{"compound": "TlCl", "space_group": "Pm-3m", "method": "HSEsol", "energy of formation [eV per atom]": -1.01, "experimental value": "formation enthalpy -204.1 kJ/mol (298 K)"}